Computed values

At the r2SCAN level, Ru_i in amorphous La<sub>2</sub>Si<sub>2</sub>O<sub>7</sub> (q = +4, ensemble mean over amorphous models, lowest-energy site in each) (remark: this method missed its lab check; a learned potential made the glass) shows a nearest-neighbor distance of Ru of 1.81 angstrom. At the RPBE//r2SCAN+rVV10 level, the reaction B(CH3)3(g) → B(CH3)2* + CH3* (dissociative adsorption) at two neighbouring top atoms (bare Si and bare Si) on 4H-SiC (0001) surface with the remaining sites H-covered (in-plane supercell area 0.98 nm²) (remark: r2SCAN+rVV10 missed its lab check on barriers; a spin crossing wasn't calculated) shows a transition-state energy relative to the adsorbed state of 0.15 eV, a reverse barrier of 1.85 eV and an overall activation energy, largest rise from any state to a later one of 0.45 eV. According to r2SCAN, InP:C (F-43m, N_C = 6.1×10²⁰ cm⁻³, 3.12% of In sites) (neutral impurity under periodic boundary conditions, site-symmetry group 3m, cell constrained to the undoped r2SCAN+rVV10 lattice) (remark: not checked against measurements; another form is close in energy, and other methods may prefer it) has a mean radius R<sub>1</sub> of the first coordination shell of C of 2.174 angstrom, a minimum nearest-neighbor bond length d<sub>min</sub> of C of 1.863 angstrom, a longest bond distance from C to its first coordination shell of 3.106 angstrom, a C off-center displacement of 0.73 angstrom, a total magnetic moment per dopant of 1 Bohr magnetons and an average first-nearest-neighbor (1NN) distance at the host site prior to substitution of 2.549 angstrom. According to ωB97M-V//r2SCAN+rVV10, NH<sub>2</sub>/wz-ZnO(10-10), hydroxylated (terminal OH: 3.0 nm⁻², bridging OH: 3.0 nm⁻², H<sub>2</sub>O: 3.0 nm⁻²) (undissociated, 0.75 molecules/nm²) (remark: not checked against measurements) has an electronic adsorption energy ΔE<sub>ads</sub>, exothermic negative of -0.22 eV. At the scalar-relativistic r2SCAN level, the isolated neutral Mn–Hf diatomic system (spin treatment: unrestricted, state: lowest found) shows a N<sub>α</sub> − N<sub>β</sub> at R = 0.7 Å of 1, a N<sub>α</sub> − N<sub>β</sub> at R = 0.8 Å of 1, a N<sub>α</sub> − N<sub>β</sub> at R = 0.9 Å of 1, a N<sub>α</sub> − N<sub>β</sub> at R = 1 Å of 1, a N<sub>α</sub> − N<sub>β</sub> at R = 1.1 Å of 1 and a N<sub>α</sub> − N<sub>β</sub> at R = 1.2 Å of 1. At the HSE06 on r2SCAN+rVV10 geometries level, In/Nb co-substituted ZrO<sub>2</sub> (monoclinic, P21/c) with cation fractions of 3.12% and 3.12%, respectively (0 GPa, Zr<sub>30</sub>InNbO<sub>64</sub> quasirandom supercell, single configuration) (remark: not checked against measurements) shows a highest occupied electronic level measured from that of the polar Pca2_1 structure, with energies lined up at the anions of 0.00 eV and a ΔE<sub>CBM</sub> vs polar Pca21 phase (anion alignment) of -0.07 eV. According to CCSD(T)//ωB97X-D3(BJ), the gas-phase dissociation SiH3(nBu) → SiH3 + nBu (remark: not checked against measurements) has a BDE at 0 K of 3.61 eV. At the ωB97M-V//r2SCAN+rVV10 level, hexafluoroacetylacetone (enol) adsorbed on bare α-Al2O3(0001) (undissociated, 0.73 molecules/nm²) (remark: not checked against measurements; at best metastable, as a reacted form is lower in r2SCAN+rVV10; a bond of the surface opens) shows an electronic adsorption energy ΔE<sub>ads</sub>, exothermic negative of -1.81 eV. At the a collision-limit estimate on CCSD(T)//PBE0-D3(BJ) level, the gas-phase reaction Ir(MeCp)(cod) → Ir(cod) + MeCp (cod: 1,5-cyclooctadiene) (remark: not checked against measurements) shows a log10(k∞,max/s⁻¹) at 200 °C of -32.0, a log10(k∞,max/s⁻¹) at 300 °C of -22.7 and a log10(k∞,max/s⁻¹) at 400 °C of -16.2. At the r2SCAN+rVV10 level, MoO<sub>2</sub>Cl<sub>2</sub> on O-precovered Ir(111) (quarter monolayer, fcc hollows, 2×2 periodicity) (undissociated, 0.98 molecules/nm²) (remark: a bond of the surface opens) shows a shortest Cl-Ir bond length between adsorbate and surface of 2.41 angstrom, a shortest O-Ir bond length between adsorbate and surface of 2.01 angstrom, a shortest Mo-O bond length between adsorbate and surface of 1.81 angstrom, a largest change in Mo-Cl bond length on adsorption of 0.222 angstrom and a largest change in Mo-O bond length on adsorption of 0.139 angstrom. At the ωB97M-V//ωB97X-D3(BJ) level, the gas-phase ligand exchange WCl6 + Zn(C2H5)2 → W(C2H5)Cl5 + Zn(C2H5)Cl (remark: not checked against measurements) shows a ΔH<sub>rxn</sub> at 298 K of -77.6 kJ/mol, a free enthalpy of reaction Δ<sub>r</sub>G at 100 °C and 1 bar of -84.2 kJ/mol, a free enthalpy of reaction Δ<sub>r</sub>G at 200 °C and 1 bar of -86.3 kJ/mol, a free enthalpy of reaction Δ<sub>r</sub>G at 300 °C and 1 bar of -88.5 kJ/mol and a free enthalpy of reaction Δ<sub>r</sub>G at 400 °C and 1 bar of -90.8 kJ/mol. According to LAK ΔSCF on r2SCAN geometries, a Zn atom (neighbours O at 1.88, 1.94, 1.96 and 2.02 Å; nearest metal Ga at 2.90 Å) in amorphous In-Ga-Zn oxide (In:Ga:Zn = 3:1:1) (defect-free, quenched sample 3) (remark: not checked against measurements; a learned potential made the glass) has a Zn 2p XPS binding energy shift vs. the mean over Zn atoms in the defect-free film of 0.06 eV.